[r2SCAN+rVV10] CsAsO2 [Ima2]: cell volume per atom = 23.8 Å^3/atom
[vdW-DF3-opt2] Cl1 Ga1 Te1 [Pnnm, No. 58]: net spin moment = 0.00 μB/atom
[r2SCAN+rVV10] Br10 Pd1 Y6 [P-1, No. 2]: calculated Kane energy EP of the lowest direct interband transition = 0.34 eV
[HSE06] PtHf2Se4S2 [P-3m1]: calculated minimum direct energy gap = 1.78 eV
[r²SCAN] Zr2TiTe [I-4]: net spin moment = 0.00 μB/atom
[r2SCAN+rVV10] RuAsP [P21/c]: enthalpy of formation = -0.57 eV atom⁻¹
[r²SCAN] KAl(SeO4)2 [P-3]: enthalpy of formation = -1.50 eV atom⁻¹
[HSE06+D3] Br2 C1 La2 [R-3m, No. 166]: cell volume per atom = 26.9 Å^3/atom